BaMn₂P₂O₈ [R3̄, rhombohedral], T = 300 K by r2SCAN+U => median free path (heat carriers) 9.3 nm, median speed (heat carriers) 2.5 km/s, median lifetime (heat carriers) 4.2 ps
CaSr₂S₃ [P3̄m1, trigonal], T = 300 K by r2SCAN+rVV10 => median free path (heat carriers) 37 nm, median speed (heat carriers) 2.7 km/s, median lifetime (heat carriers) 13 ps
BaFe(SeO4)2 [P-1], at 300 K by r2SCAN+U => median free path (heat carriers) 10 nm, median speed (heat carriers) 2.3 km/s, median lifetime (heat carriers) 4.0 ps
Co₂O₅P [C2/c, monoclinic], T = 600 K by r2SCAN+U => median free path (heat carriers) 7.2 nm, median speed (heat carriers) 3.5 km/s, median lifetime (heat carriers) 2.3 ps
AlGa₃Se₄ [P6₃mc, hexagonal], T = 600 K by r2SCAN+rVV10 => median free path (heat carriers) 50 nm, median speed (heat carriers) 2.1 km/s, median lifetime (heat carriers) 19 ps
InHfTaO6 [P-31c], at 600 K by r²SCAN => median free path (heat carriers) 30 nm, median speed (heat carriers) 2.7 km/s, median lifetime (heat carriers) 7.6 ps
Al₂SrTeO₆ [C2/c, monoclinic], T = 600 K by r²SCAN => median free path (heat carriers) 16 nm, median speed (heat carriers) 2.9 km/s, median lifetime (heat carriers) 5.5 ps
SnMnMg₂O₆ [R3, rhombohedral], T = 300 K by r2SCAN+U => median free path (heat carriers) 91 nm, median speed (heat carriers) 4.3 km/s, median lifetime (heat carriers) 17 ps
monoclinic Pt₃Si, T = 300 K by r²SCAN => median free path (heat carriers) 8.5 nm, median speed (heat carriers) 1.6 km/s, median lifetime (heat carriers) 5.2 ps
La₂SrO₄ [Pnma, orthorhombic], T = 300 K by r²SCAN => median free path (heat carriers) 4.8 nm, median speed (heat carriers) 2.2 km/s, median lifetime (heat carriers) 2.4 ps
SnMnTl₂Te₄ [I4̄2m, tetragonal], T = 300 K by r2SCAN+rVV10 => median free path (heat carriers) 3.8 nm, median speed (heat carriers) 1.2 km/s, median lifetime (heat carriers) 3.5 ps
MoTiCu₆Se₈ [P4̄2m, tetragonal], T = 600 K by r²SCAN => median free path (heat carriers) 43 nm, median speed (heat carriers) 1.8 km/s, median lifetime (heat carriers) 20 ps